Simulation summary

Crystal	Symmetry	Case	Functional	Remark	Result
low-density amorphous structure of InGaZnO4 at 4.75 grams per cubic centimetre	-	In atom (bonded to 5 O at 2.10 to 2.26 Å), quenched, defect-free, sample ID 1	r2SCAN meta-GGA	such values missed their lab check, which had only other elements; a learned potential made the glass	¹¹⁵In quadrupolar coupling constant C_Q 248 MHz; asymmetry parameter η of the electric field gradient tensor 0.29
aqueous [WO(C4H4O6)(OH)2(H2O)]	-	octahedral, singlet, ligand bound by 1 alcohol O and 1 carboxyl O, protonated at alcohol O and carboxyl O; ligand, in any protonation state: L-tartrate	B3LYP-D4/C-PCM with 12 explicit outer waters	-	count of accepted hydrogen bonds from outer-sphere water 6
reaction Ir(C2H4)2(Cp)* → Ir(C2H4)2* + (Cp)* on Al/Ir-terminated IrAl(110)	-	-	RPBE//rev-vdW-DF2	the path may rise further; a lower path, on which other bonds change too, may exist; only an estimate, as no saddle converged	transition-state energy relative to the gas-phase reactant 2.66 eV
the gas-phase dissociative ionization e⁻ + Mo(EtCp)(CO) → Mo(EtCp)⁺ (rearranged) + CO + 2 e⁻	-	-	ωB97M-V//ωB97X-D3(BJ)	not checked against measurements; far from the other functionals	thermodynamic threshold (T = 0 K) 7.65 eV
hydrogenated silicon nitride glass (SiN:H, H atomic fraction 20%) represented by Si44N62H26	-	reaction Si-H + HF → Si-F + H2 of one molecule with one Si-H bond, at one 1.48 Å bond picked for a low transition state, with the attacked Si bonded to H at 1.48, N at 1.71, N at 1.76 and N at 1.79 Å, and the leaving H to 1 Si, with the molecule beside it, before it reacts	r2SCAN+rVV10	the glass is a bond-switching model	separation between the Si under attack and the departing H 1.48 Å; interatomic distance from the attacked Si center to the F of the reacting molecule 4.11 Å; distance of the transferred hydrogen atom from the molecule's fluorine atom 1.00 Å; r(H···H) between the transferring and leaving atoms 3.54 Å
4H-SiC	-	C_i-O_i associate, 4H polytype, charge 0, C1 symmetry, atom: the defect's O, with 1 C and 2 Si as neighbours	r2SCAN meta-GGA	-	single-atom spring constant k_max along the stiffest direction with all other atoms clamped 51.8 eV/Å²; on-site force constant along the intermediate principal axis (all other atoms fixed) 26.8 eV/Å²; smallest eigenvalue of the on-site force-constant matrix with all other atoms held fixed 5.69 eV/Å²
α-quartz SiO2	P3221	As on Si's site next to interstitial H, charge 0, C1 symmetry, local vibrational mode: the 4th highest of 4, in a phonon gap	r2SCAN meta-GGA	may lie within the host's longitudinal optical band	polar angle θ of the displacement relative to c (defect H) 73 deg
O interstitial near the amorphous Al2O3/bixbyite In2O3(001) interface	-	in amorphous Al2O3, 1.9 Å away from interface 2, relaxed coordination 2 × Al + 1 × In in charge state +2 and 4 × Al in charge state -2	HISS	one site in one model; the glass itself may hold the carrier; the defect moves or rebonds away from this site; the same calculation in HSE06 missed its lab check	position of the 0/-2 defect level above the bixbyite In2O3 valence band maximum 3.01 eV